Simulation summary

When ordered LaLuS<sub>2</sub>Te<sub>0.5</sub>Se<sub>0.5</sub> [C2] is calculated with PET-OMAD-S (machine-learned potential), the volume is 30.1 Å3/atom.

We ran HSE03 on RbSiH<sub>2</sub> [C2] and found that its calculated band-gap energy is 2.70 eV.

We ran HSE06 on ordered HfGa<sub>0.5</sub>Al<sub>1.5</sub> [R-3m] and found that its lowest ω<sub>opt</sub>(Γ) (< 0 if imaginary) is 108.8 cm^-1.

When AgInSn [Ima2] is calculated with r²SCAN, the lowest ω<sub>opt</sub>(Γ) (< 0 if imaginary) is 35.27 cm^-1.

When Cs<sub>4</sub>AuHCl<sub>2</sub> [P2/m] is calculated with PBEsol, the compression modulus is 12 GPa.

When LiZn<sub>2</sub>GaAl [I-4m2] is calculated with vdW-DF-C09, the average DOS within approximately ±0.2 eV of the Fermi level is 0.365 states/eV per atom.

When ordered HgSe<sub>0.5</sub>S<sub>0.5</sub> [C2/m] is calculated with r²SCAN, the mean bond length between the Hg site and its 6 nearest neighbours is 2.971 Å.

When TiRhCuGa [F-43m] is calculated with PBEsol, the compression modulus is 182 GPa.